Simulation summary

According to r²SCAN, a monoclinic BNiRh(203̄) slab (No. 12) (ISPIN = 1) has a surface energy σ of 2.1 J/m2.

At the r²SCAN level, a cubic double perovskite Ba₂IrO₆Y(111) slab shows a surface energy σ of 1.5 J/m2.

At the r²SCAN level, the (001) surface of MgSnP2 (I-42d) shows a surface energy σ of 0.9 J/m2.

According to r²SCAN, the (11-21) surface of Sc2Rh3In (P-3m1) has a surface energy σ of 1.8 J/m2.

According to r2SCAN+rVV10, a monoclinic protactinium(V) chloride(111̄) slab (No. 15) has a surface energy σ of 0.1 J/m2.

According to r2SCAN+rVV10, a tetragonal N₂SrZr(101) slab (No. 129) has a surface energy σ of 1.3 J/m2.

According to r²SCAN, a rhombohedral Tm₂Zn₁₇(112̄0) slab (No. 166) has a surface energy σ of 1.2 J/m2.

According to PBEsol, a cubic InLi₂Pt(221) slab (No. 216) has a surface energy σ of 1.0 J/m2.

According to r²SCAN, a tetragonal C₂NTi₆(211) slab (No. 136) has a surface energy σ of 2.8 J/m2.

According to r2SCAN+rVV10, the (02-21) surface of Mg3Al2Se6 (R3) has a surface energy σ of 0.6 J/m2.

At the r²SCAN level, a tetragonal AgCuGeHgS₄(001) slab (No. 82) shows a surface energy σ of 0.3 J/m2.

At the r²SCAN level, an orthorhombic C₂GaHf₄(130) slab (No. 63) shows a surface energy σ of 1.9 J/m2.

At the r²SCAN level, a monoclinic In₃N₄Sc(010) slab (No. 8) shows a surface energy σ of 1.6 J/m2.

According to r²SCAN, a hexagonal GaNbZr(101̄0) slab (No. 194) has a surface energy σ of 2.1 J/m2.

At the r²SCAN level, the (010) surface of BaLaCuTe3 (Cmcm) shows a surface energy σ of 0.4 J/m2.

At the r²SCAN level, the (11-20) surface of KRuF6 (R-3m) shows a surface energy σ of 0.1 J/m2.

According to r2SCAN+rVV10, the (101) surface of Pd3Ge (I4/mcm) has a surface energy σ of 1.7 J/m2.

According to r²SCAN, a hexagonal 2,5,8-triazido-s-heptazine(202̄1) slab (No. 176) has a surface energy σ of 0.1 J/m2.

At the r2SCAN+rVV10 level, a tetragonal Cd₂SiTe₄(102) slab (No. 82) shows a surface energy σ of 0.5 J/m2.

At the r²SCAN level, a monoclinic CaGe₂N₂Sr₂(111̄) slab (No. 11) shows a surface energy σ of 0.8 J/m2.

At the r²SCAN level, a cubic Co₇Fe₉(100) slab (No. 221) shows a surface energy σ of 3.0 J/m2.

According to r2SCAN+rVV10, an orthorhombic AgGaTe₃Zn(100) slab (No. 20) has a surface energy σ of 0.5 J/m2.

According to r²SCAN, a Heusler MnRh₂Sn(221) slab has a surface energy σ of 1.8 J/m2.

At the r2SCAN+rVV10 level, an orthorhombic magnesium silicon nitride(100) slab shows a surface energy σ of 2.3 J/m2.